DFT results

tetragonal AgVF6 (silver vanadium fluoride) (P42/mcm, no. 132) by r2SCAN shifted to the HSE06 gap => computed offset of the absorption onset above the band gap 0.06 eV, direct absorption edge (α = 10 μm⁻¹) 2.74 eV, α_dir(589 nm) 0.00 per μm, photovoltaic efficiency limit of a 0.5 μm film from direct optical transitions 10.1 %
BaHfTe3 (Pnma) by r2SCAN+rVV10 shifted to the HSE06 gap => computed offset of the absorption onset above the band gap 0.00 eV, direct absorption edge (α = 10 μm⁻¹) 1.88 eV, α_dir(589 nm) 19 per μm, photovoltaic efficiency limit of a 0.5 μm film from direct optical transitions 6.8 %
trigonal Sc2Te3 (scandium telluride) (P-31c, no. 163) by r2SCAN+rVV10 shifted to the HSE06 gap => computed offset of the absorption onset above the band gap 0.23 eV, direct absorption edge (α = 10 μm⁻¹) 1.74 eV, α_dir(589 nm) 26 per μm, photovoltaic efficiency limit of a 0.5 μm film from direct optical transitions 23.7 %
triclinic Li2CeCuCl8 (lithium cerium copper chloride) (P-1, no. 2) by r2SCAN+rVV10 shifted to the HSE06 gap => computed offset of the absorption onset above the band gap 0.06 eV, direct absorption edge (α = 10 μm⁻¹) 2.71 eV, α_dir(589 nm) 0.00 per μm, photovoltaic efficiency limit of a 0.5 μm film from direct optical transitions 11.4 %
hexagonal La3AuSnSe7 (lanthanum gold tin selenide) (P63, no. 173) by r2SCAN+rVV10 shifted to the HSE06 gap => computed offset of the absorption onset above the band gap 0.31 eV, direct absorption edge (α = 10 μm⁻¹) 2.72 eV, α_dir(589 nm) 0.00 per μm, photovoltaic efficiency limit of a 0.5 μm film from direct optical transitions 11.9 %
tetragonal Ca2Bi intermetallic (I4/mmm, no. 139) by r2SCAN+rVV10 shifted to the HSE06 gap => computed offset of the absorption onset above the band gap 0.25 eV, direct absorption edge (α = 10 μm⁻¹) 1.73 eV, α_dir(589 nm) 23 per μm, photovoltaic efficiency limit of a 0.5 μm film from direct optical transitions 11.2 %
orthorhombic RbSm2CuSe4 (rubidium samarium copper selenide) (Cmcm, no. 63) by r2SCAN+rVV10 shifted to the HSE06 gap (remark: 4f levels left out) => computed offset of the absorption onset above the band gap 0.35 eV, direct absorption edge (α = 10 μm⁻¹) 3.23 eV, α_dir(589 nm) 1.2 per μm, photovoltaic efficiency limit of a 0.5 μm film from direct optical transitions 14.7 %
hexagonal KCe2N3 (potassium cerium nitride) (P63/mmc, no. 194) by r2SCAN shifted to the HSE06 gap => computed offset of the absorption onset above the band gap 0.13 eV, direct absorption edge (α = 10 μm⁻¹) 2.80 eV, α_dir(589 nm) 0.00 per μm, photovoltaic efficiency limit of a 0.5 μm film from direct optical transitions 10.4 %
RbCrTeO6 (P312) by r2SCAN shifted to the HSE06 gap => computed offset of the absorption onset above the band gap 0.07 eV, direct absorption edge (α = 10 μm⁻¹) 2.80 eV, α_dir(589 nm) 0.00 per μm, photovoltaic efficiency limit of a 0.5 μm film from direct optical transitions 6.0 %
monoclinic Ba2VO4 (barium vanadium oxide) (P21/c, no. 14) by r2SCAN+U shifted to the HSE06 gap => computed offset of the absorption onset above the band gap 0.09 eV, direct absorption edge (α = 10 μm⁻¹) 5.89 eV, α_dir(589 nm) 0.00 per μm, photovoltaic efficiency limit of a 0.5 μm film from direct optical transitions 7.0 %
BiCuOSe (P4/nmm) by r2SCAN shifted to the HSE06 gap with spin–orbit coupling => computed offset of the absorption onset above the band gap 0.13 eV, direct absorption edge (α = 10 μm⁻¹) 1.53 eV, α_dir(589 nm) 33 per μm, photovoltaic efficiency limit of a 0.5 μm film from direct optical transitions 23.6 %
hexagonal Mg2V3O8 (magnesium vanadium oxide) (P63mc, no. 186) by r2SCAN+U shifted to the HSE06 gap => computed offset of the absorption onset above the band gap 0.00 eV, direct absorption edge (α = 10 μm⁻¹) 2.55 eV, α_dir(589 nm) 0.00 per μm, photovoltaic efficiency limit of a 0.5 μm film from direct optical transitions 12.9 %